Simulation summary

WC predicts that Cu2Cr3SbSe8 in R-3m (spins 120° order) has a total magnetic moment per atom of 0.00 μB per atom.
DFT (PBEsol) gives Co3Al2Si in P4/mmm (spins alternating (100) planes) a total magnetic moment per atom of 0.00 μB per atom.
DFT (r2SCAN) gives CoPd4NiSn2 in Amm2 (on the lattice of AuPd4NiSn2) a total magnetic moment per atom of 0.24 μB per atom.
TM predicts that Fe6GaGe in P4/mmm (+3% biaxial strain in the (001) plane) has a total magnetic moment per atom of 1.70 μB per atom.
PBEsol+SOC gives CaGdIrPt in Amm2 a total magnetic moment per atom of 1.74 μB per atom.
DFT (PBEsol) gives Ti3VO8 in Immm (on the lattice of HfTi3O8) a total magnetic moment per atom of 0.08 μB per atom.
v2-sregTM gives VMo2O8 in C2/m (on the lattice of TaMo2O8) a total magnetic moment per atom of 0.09 μB per atom.
DFT (PBE) predicts that HfZr5Ti4Mn6 in Amm2 has a total magnetic moment per atom of 0.26 μB per atom.